Q: What does DD-PBE0 on HSE06 geometries give for a complex of interstitial oxygen and a germanium-on-lanthanum substitution in hexagonal La2O3 (charge +2, spin 1/2, about C1 symmetry, nucleus: La with 8 O at 2.31 to 3.20 Å, 2.58 Å from the atom with the most spin) (remark: the isotropic part lacks core polarization)?
A: The ¹³⁹La isotropic hyperfine coupling constant is -8.34 MHz and the ¹³⁹La dipolar hyperfine term A_dip (A∥ = A_iso + 2A_dip) is 1.81 MHz.